Calculated properties

When the point defect Sb_Te (site 5 of 5) in trigonal Zn8Se3Te5 in P3m1 (1/15 substitution) is calculated with r²SCAN (remark: doubtful), the computed largest E_g near the Fermi energy is 0.577 eV.
We ran r²SCAN on Cl substituting for P in Cr6AlP in Pm-3 (1 in 4) and found that its electronic density of states near the Fermi level (within about 0.4 eV) is 0.737 states/eV per atom.
We ran SevenNet-0 (machine-learned potential) on tetragonal SrAu2P in I-4m2 and found that its heat of formation is -0.7 eV per atom.
We ran GGA-PBEsol on the point defect Pb_Al in tetragonal ZnInAlTe4 in I-4 (1/5 substitution) and found that its net spin magnetization integrated over the cell is 1 Bohr magnetons and its maximum local spin moment is 0.104 Bohr magnetons.
When NdGa6 (P4/nbm) is measured, a = 5.991, c = 7.608 Å (Ga6Pu type). We ran GGA-PBEsol on NdGa6 in P4/nbm and found that its unit-cell parameter a is 5.897 Å and its unit cell dimension c is 7.645 Å.
When the point defect Sb_S (next to 1 Cr, 2 Ga and 1 Mg) in orthorhombic MgCrGaS4 in Imma (1/16 substitution) is calculated with GGA-PBEsol (remark: doubtful: the moment doesn't fit the electron count, so bands are partly filled on this k-mesh), the net spin magnetization integrated over the cell is 11.67 Bohr magnetons and the maximum local spin moment is 2.722 Bohr magnetons.
We ran rVV10 on the neutral point defect Va_Ge (site 1 of 4) in monoclinic SnGe4S4Se in Cm (30 atoms per supercell, pure elements as reference) and found that its E_f is 0.8 eV.
We ran HSEsol on monoclinic Cu2ZrSTe2 in C2/m and found that its electron band mass is 0.96 mₑ.